Simulation summary

| compound | space group | case | method | remark | result |
|---|---|---|---|---|---|
| RuSe2 | P63/mmc, No. 194 | - | optB88-vdW | - | density of states within about 0.2 eV of the Fermi level 1.055 states/eV per atom; shear modulus (Hill average) 15.86 GPa; Young's modulus (Hill average) 42.82 GPa; energy relative to the pyrite structure 291.0 meV/atom; Poisson's ratio (Hill average) 0.350 |
| Sr4Au3Sb | I4/mmm, No. 139 | under biaxial strain of -1% in the (001) plane | mTASK | - | density of states within about 0.2 eV of the Fermi level 0.474 states/eV per atom |
| CuInSe2 | R-3m, No. 166 | under biaxial strain of +3% in the (0001) plane | HSE06 hybrid DFT | - | density of states within about 0.2 eV of the Fermi level 0.225 states/eV per atom; mean Fermi velocity 3.643 10⁵ m/s; energy relative to the unstrained cell 14.16 meV/atom; mean in-plane stress, positive in tension 3.616 GPa |
| HfPd2Se6 | C2/m | -1% biaxial strain in the (010) plane | r2SCAN+rVV10 | - | density of states within about 0.2 eV of the Fermi level 0.098 states/eV per atom; energy relative to the unstrained cell 1.102 meV/atom; mean in-plane stress, positive in tension -0.733 GPa |
| CsCl-type UAs | - | - | DFT-LDA | - | density of states within about 0.2 eV of the Fermi level 2.899 states/eV per atom; mean Fermi velocity 1.424 10⁵ m/s; spin polarisation near the Fermi level 75.96 %; shear modulus (Hill average) 32.84 GPa; Young's modulus (Hill average) 90.13 GPa; elastic constant C11 175.9 GPa |
| VW8 | I4/mmm, No. 139 | under +5.4% shear between [100] and [001] | BEEF-vdW | - | density of states within about 0.2 eV of the Fermi level 0.410 states/eV per atom; energy relative to the unstrained cell 19.50 meV/atom; shear stress 7.345 GPa |
| ZrSi2 | P6422, No. 181 | - | SCAN | - | density of states within about 0.2 eV of the Fermi level 0.407 states/eV per atom |
| FePt6Ni | P4/mmm, No. 123 | - | SCAN | - | density of states within about 0.2 eV of the Fermi level 0.811 states/eV per atom; largest spin moment on one atom 3.486 μB |
| Ni3CuAl6 | P3m1 | - | DFT-LDA | - | density of states within about 0.2 eV of the Fermi level 0.234 states/eV per atom |
| Cu2GeSTe2 | Imm2, No. 44 | under +2.25% shear between [100] and [010] | AM05 | - | density of states within about 0.2 eV of the Fermi level 0.271 states/eV per atom |
| fcc Ag | - | under biaxial strain of -1.5% in the (110) plane | HSE06 hybrid DFT | - | density of states within about 0.2 eV of the Fermi level 0.236 states/eV per atom; mean Fermi velocity 16.15 10⁵ m/s; mean in-plane stress, positive in tension -1.027 GPa |
| PtNi4 | I4/m, No. 87 | - | DFT-LDA | - | density of states within about 0.2 eV of the Fermi level 1.564 states/eV per atom; spin polarisation near the Fermi level -71.21 %; largest spin moment on one atom 0.619 μB |
| Ba2IrO4 | I4/mmm, No. 139 | under biaxial strain of -1% in the (001) plane | MS-B86bl | - | density of states within about 0.2 eV of the Fermi level 0.519 states/eV per atom; energy relative to the unstrained cell 2.959 meV/atom; mean in-plane stress, positive in tension -2.998 GPa |
| Ca2ReRh3 | R-3m | - | DFT (PBEsol) | - | density of states within about 0.2 eV of the Fermi level 0.542 states/eV per atom |
| Co4CuAl3 | Pmmm | at 1.5 GPa | DFT (PBEsol) | - | density of states within about 0.2 eV of the Fermi level 0.628 states/eV per atom; spin polarisation near the Fermi level -24.79 %; largest spin moment on one atom 0.473 μB |
| Mg4LaAl3 | P4/mmm, No. 123 | under biaxial strain of -3% in the (100) plane | HSE06 hybrid DFT | - | density of states within about 0.2 eV of the Fermi level 0.287 states/eV per atom; energy relative to the unstrained cell 11.86 meV/atom; mean in-plane stress, positive in tension -2.989 GPa |
| ZnSiSe | P3m1, No. 156 | keeping the ZnGeSe lattice | r2SCAN meta-GGA | - | density of states within about 0.2 eV of the Fermi level 0.313 states/eV per atom; mean Fermi velocity 8.042 10⁵ m/s |
| Co4Pd3 | C2/m, No. 12 | ferromagnetic order | DFT (PBEsol) | - | density of states within about 0.2 eV of the Fermi level 0.935 states/eV per atom; spin polarisation near the Fermi level -70.01 %; largest spin moment on one atom 1.804 μB |
| Mo5W4Al | P4/mmm, No. 123 | - | HSE06 hybrid DFT | - | density of states within about 0.2 eV of the Fermi level 0.557 states/eV per atom; shear modulus (Hill average) 111.3 GPa; Young's modulus (Hill average) 293.4 GPa; elastic constant C11 486.7 GPa; elastic constant C12 168.2 GPa; elastic constant C13 184.1 GPa |
| Mg2IrRhZn4 | Amm2, No. 38 | - | DFT (PBEsol) | - | density of states within about 0.2 eV of the Fermi level 0.323 states/eV per atom |
| Nb2CrRu | Fm-3m, No. 225 | - | r2SCAN+SOC | - | density of states within about 0.2 eV of the Fermi level 0.406 states/eV per atom |
| Zr4HfSiN2 | P-6m2 | +2.4% biaxial strain in the (0001) plane | mBEEF | - | density of states within about 0.2 eV of the Fermi level 0.628 states/eV per atom |
| GeSeTe | - | sheet, on the lattice of PtSeTe | rev-vdW-DF2 | doubtful: a control may not isolate what it is meant to, or may not be quite as described | density of states within about 0.2 eV of the Fermi level 0.851 states/eV per atom |
| Sc3Ni2Ag | P4/mmm, No. 123 | under biaxial strain of -1.2% in the (100) plane | DFT (PBEsol) | - | density of states within about 0.2 eV of the Fermi level 0.717 states/eV per atom; energy relative to the unstrained cell 1.961 meV/atom; mean in-plane stress, positive in tension -1.692 GPa |